DFT results

At the DFT (r2SCAN) level, Au-197 Mossbauer data on La2AuZnGe2 (Pmm2) shows a quadrupole splitting (Au) of 3.77 mm/s, a field gradient Vzz (Au) of 35.5 ×10²¹ V/m² and a field gradient's asymmetry (Au) of 0.09.

According to DFT (r2SCAN), Au-197 Mossbauer data on Sc4PdAu2Zn (R-3m) has a quadrupole splitting (Au) of 0.26 mm/s, a field gradient Vzz (Au) of 2.45 ×10²¹ V/m² and a field gradient's asymmetry (Au) of 0.00.

At the DFT (r2SCAN) level, Au-197 Mossbauer data on Ba2Au2Zn3 (C2/m) shows a quadrupole splitting (Au) of 2.60 mm/s, a field gradient Vzz (Au) of 24.2 ×10²¹ V/m² and a field gradient's asymmetry (Au) of 0.27.

At the DFT (r2SCAN) level, Au-197 Mossbauer data on Sr2AuGa7 (P-4m2) shows a quadrupole splitting (Au) of -1.36 mm/s, a field gradient Vzz (Au) of -12.8 ×10²¹ V/m² and a field gradient's asymmetry (Au) of 0.00.

At the DFT (r2SCAN) level, Au-197 Mossbauer data on NiAu4Zn2 (I4/mmm) shows a quadrupole splitting (Au) of -2.55 mm/s, a field gradient Vzz (Au) of -21.2 ×10²¹ V/m² and a field gradient's asymmetry (Au) of 0.92.

At the DFT (r2SCAN) level, Ir-193 Mossbauer data on GaSnIrS2 (Cm) shows a quadrupole splitting (Ir) of 1.13 mm/s, a field gradient Vzz (Ir) of 7.20 ×10²¹ V/m² and a field gradient's asymmetry (Ir) of 0.30.

At the DFT (r2SCAN) level, the 193Ir Mössbauer spectrum of La2IrPdGe4 (Amm2) shows a quadrupole splitting (Ir) of 0.70 mm/s, a field gradient Vzz (Ir) of 4.23 ×10²¹ V/m² and a field gradient's asymmetry (Ir) of 0.69.

According to DFT (r2SCAN), Ir-193 Mossbauer data on CaBiIrO6 (P-31c) has a quadrupole splitting (Ir) of -0.49 mm/s, a field gradient Vzz (Ir) of -3.00 ×10²¹ V/m² and a field gradient's asymmetry (Ir) of 0.55.

According to DFT (r2SCAN), Au-197 Mossbauer data on SrAu4Al2 (I4/mmm) has a quadrupole splitting (Au) of 1.65 mm/s, a field gradient Vzz (Au) of 15.4 ×10²¹ V/m² and a field gradient's asymmetry (Au) of 0.28.

At the DFT (r2SCAN) level, Ir-193 Mossbauer data on RhIrGe4 (C2/c) shows a quadrupole splitting (Ir) of 0.09 mm/s.

At the DFT (r2SCAN) level, Ir-193 Mossbauer data on Y2Ir3Si (R-3m) shows a quadrupole splitting (Ir) of 4.03 mm/s, a field gradient Vzz (Ir) of 23.2 ×10²¹ V/m² and a field gradient's asymmetry (Ir) of 0.89.

According to DFT (r2SCAN), Ir-193 Mossbauer data on IrAg2Zn8 (Immm) has a quadrupole splitting (Ir) of -0.95 mm/s, a field gradient Vzz (Ir) of -5.98 ×10²¹ V/m² and a field gradient's asymmetry (Ir) of 0.43.

According to DFT (r2SCAN), Ir-193 Mossbauer data on Zr2Co2Ir2ZnAl (P-4m2) has a quadrupole splitting (Ir) of -0.37 mm/s, a field gradient Vzz (Ir) of -2.14 ×10²¹ V/m² and a field gradient's asymmetry (Ir) of 0.81.

At the DFT (r2SCAN) level, Au-197 Mossbauer data on Y4Ag2AuAl (R-3m) shows a quadrupole splitting (Au) of 0.50 mm/s, a field gradient Vzz (Au) of 4.73 ×10²¹ V/m² and a field gradient's asymmetry (Au) of 0.00.

According to DFT (r2SCAN), Au-197 Mossbauer data on AuZnSb2 (Cm) has a quadrupole splitting (Au) of -2.30 mm/s, a field gradient Vzz (Au) of -21.7 ×10²¹ V/m² and a field gradient's asymmetry (Au) of 0.01.

At the r2SCAN+rVV10 level, Ir-193 Mossbauer data on IrBi2 (Pnnm) shows a quadrupole splitting (Ir) of 2.81 mm/s, a field gradient Vzz (Ir) of 17.8 ×10²¹ V/m² and a field gradient's asymmetry (Ir) of 0.37.

At the DFT (r2SCAN) level, Au-197 Mossbauer data on CaYAuGa (P4mm) shows a quadrupole splitting (Au) of -0.36 mm/s, a field gradient Vzz (Au) of -3.38 ×10²¹ V/m² and a field gradient's asymmetry (Au) of 0.00.

At the DFT (r2SCAN) level, Au-197 Mossbauer data on NiAuSe2 (R-3m) shows a quadrupole splitting (Au) of -4.19 mm/s, a field gradient Vzz (Au) of -39.5 ×10²¹ V/m² and a field gradient's asymmetry (Au) of 0.00.

At the DFT (r2SCAN) level, Au-197 Mossbauer data on Cu5Au (Cm) shows a quadrupole splitting (Au) of -1.01 mm/s, a field gradient Vzz (Au) of -9.22 ×10²¹ V/m² and a field gradient's asymmetry (Au) of 0.44.

At the DFT (r2SCAN) level, Au-197 Mossbauer data on ScAg2Au (I-4m2) shows a quadrupole splitting (Au) of -1.03 mm/s, a field gradient Vzz (Au) of -9.74 ×10²¹ V/m² and a field gradient's asymmetry (Au) of 0.00.

According to DFT (r2SCAN), Au-197 Mossbauer data on Pt5Cu2Au (Pbam) has a quadrupole splitting (Au) of -0.87 mm/s, a field gradient Vzz (Au) of -8.23 ×10²¹ V/m² and a field gradient's asymmetry (Au) of 0.00.

According to DFT (r2SCAN), Au-197 Mossbauer data on Cu2AgAu (Cm) has a quadrupole splitting (Au) of 0.75 mm/s, a field gradient Vzz (Au) of 6.66 ×10²¹ V/m² and a field gradient's asymmetry (Au) of 0.61.

At the r2SCAN+rVV10 level, Au-197 Mossbauer data on CuAuSe2 (C2/m) shows a quadrupole splitting (Au) of -4.38 mm/s, a field gradient Vzz (Au) of -41.3 ×10²¹ V/m² and a field gradient's asymmetry (Au) of 0.03.

According to DFT (r2SCAN), Ir-193 Mossbauer data on BiZn2IrO8 (Cmmm) has a quadrupole splitting (Ir) of -2.57 mm/s, a field gradient Vzz (Ir) of -14.6 ×10²¹ V/m² and a field gradient's asymmetry (Ir) of 0.94.